CuBe2GaTe4 (space group I-42m), electrons; r2SCAN + SOC (remark: The undoped crystal's own electrons and holes change the coefficient by 10 μV/K or more up to 10¹⁸ per cm³ at 900 K, and the second set's often at heavier doping and lower temperature too. Those values hang on the gap, and on giving electrons and holes the same relaxation time. r2SCAN usually makes a gap too narrow. HSE06 gives these bands a gap of 1.37 eV); highest power factor over relaxation time (with a coefficient of at least 100 microvolt per K, 300 K) 2.3 ×10¹⁰ W/(m K² s); highest power factor over relaxation time (with a coefficient of at least 100 microvolt per K, 600 K) 6.5 ×10¹⁰ W/(m K² s); highest power factor over relaxation time (with a coefficient of at least 100 microvolt per K, 900 K) 22 ×10¹⁰ W/(m K² s)
LaPS (space group Pnma), negative charge carriers (e⁻); HSE06 + SOC; highest power factor over relaxation time (300 K) 2.4 ×10¹⁰ W/(m K² s); highest power factor over relaxation time (600 K) 8.4 ×10¹⁰ W/(m K² s); highest power factor over relaxation time (900 K) 18 ×10¹⁰ W/(m K² s)
half-Heusler titanium nickel tin (space group F4̄3m), hole-type charge carriers; HSE06 + SOC; highest power factor over relaxation time (300 K) 22 ×10¹⁰ W/(m K² s); highest power factor over relaxation time (600 K) 52 ×10¹⁰ W/(m K² s); highest power factor over relaxation time (900 K) 84 ×10¹⁰ W/(m K² s)
ScYSrTe₄ (space group P2/m), negative charge carriers (e⁻); HSE06 + SOC; highest power factor over relaxation time (300 K) 7.7 ×10¹⁰ W/(m K² s); highest power factor over relaxation time (600 K) 26 ×10¹⁰ W/(m K² s); highest power factor over relaxation time (900 K) 48 ×10¹⁰ W/(m K² s)
CaLaAl3O7 (space group P21), holes; r2SCAN + SOC (remark: The holes are so heavy that they may hop rather than move in bands, which the calculation assumes); highest power factor over relaxation time (300 K) 6.8 ×10¹⁰ W/(m K² s); highest power factor over relaxation time (600 K) 9.2 ×10¹⁰ W/(m K² s); highest power factor over relaxation time (900 K) 9.7 ×10¹⁰ W/(m K² s)
BeZnS₂ (space group Cm), negative charge carriers (e⁻); r2SCAN + SOC; highest power factor over relaxation time (300 K) 8.8 ×10¹⁰ W/(m K² s); highest power factor over relaxation time (600 K) 26 ×10¹⁰ W/(m K² s); highest power factor over relaxation time (900 K) 46 ×10¹⁰ W/(m K² s)
InGa3As4 (space group P-43m), electrons; HSE06 + SOC; highest power factor over relaxation time (300 K) 0.91 ×10¹⁰ W/(m K² s); highest power factor over relaxation time (600 K) 5.6 ×10¹⁰ W/(m K² s); highest power factor over relaxation time (900 K) 17 ×10¹⁰ W/(m K² s)
InAgSeS (space group I2₁2₁2₁), negative charge carriers (e⁻); HSE06 + SOC; highest power factor over relaxation time (300 K) 1.4 ×10¹⁰ W/(m K² s); highest power factor over relaxation time (600 K) 3.9 ×10¹⁰ W/(m K² s); highest power factor over relaxation time (900 K) 7.0 ×10¹⁰ W/(m K² s)
InBa (space group Cmcm), negative charge carriers (e⁻); HSE06 + SOC; highest power factor over relaxation time (300 K) 2.1 ×10¹⁰ W/(m K² s); highest power factor over relaxation time (600 K) 5.8 ×10¹⁰ W/(m K² s); highest power factor over relaxation time (900 K) 8.0 ×10¹⁰ W/(m K² s)
BiLaOSe₂ (space group P4/nmm), negative charge carriers (e⁻); r2SCAN + SOC (remark: The undoped crystal's own electrons and holes change the coefficient by 10 μV/K or more up to 10¹⁹ per cm³ at 600 K and up to 10¹⁹ at 900 K, and the second set's often at heavier doping and lower temperature too. Those values hang on the gap, and on giving electrons and holes the same relaxation time. r2SCAN usually makes a gap too narrow. HSE06 gives these bands a gap of 0.44 eV); highest power factor over relaxation time (300 K) 13 ×10¹⁰ W/(m K² s); highest power factor over relaxation time (600 K) 25 ×10¹⁰ W/(m K² s); highest power factor over relaxation time (900 K) 38 ×10¹⁰ W/(m K² s)
NdZnSbO (space group P4/nmm), electrons; HSE06; highest power factor over relaxation time (with a coefficient of at least 100 microvolt per K, 300 K) 3.6 ×10¹⁰ W/(m K² s); highest power factor over relaxation time (with a coefficient of at least 100 microvolt per K, 600 K) 12 ×10¹⁰ W/(m K² s)
Au₂B₂SeS₃ (space group C2), negative charge carriers (e⁻); HSE06 + SOC; highest power factor over relaxation time (with a coefficient of at least 100 microvolt per K, 300 K) 2.3 ×10¹⁰ W/(m K² s); highest power factor over relaxation time (with a coefficient of at least 100 microvolt per K, 600 K) 6.9 ×10¹⁰ W/(m K² s)